Simulation summary

Task: estimate the r2SCAN+rVV10 result for Li2GeTe3 (space group C2/m).
Answer: density 5.29 g/cm³, energy above competing phases 140 meV/atom, cohesive energy 2.94 eV/atom and states at Fermi level 0.54 per eV per atom